Ru3Co2Ir4 in Immm; vdW-DF2 (remark: doubtful: it includes the strain energy of another functional's geometry); mixing energy relative to Ir4Co5 and Ir4Ru5 in the I4/mmm structure 17.38 meV per atom